Computed values

crystal	space group	functional	average distance from Hf to its 8 nearest neighbors [Å]
La-Hf-Sc-Ga compound La3HfSc2Ga6	Cmmm	DFT (r2SCAN)	2.887
Hf2ZrRu3Fe3Si3	Imm2	hybrid DFT (HSE06)	2.607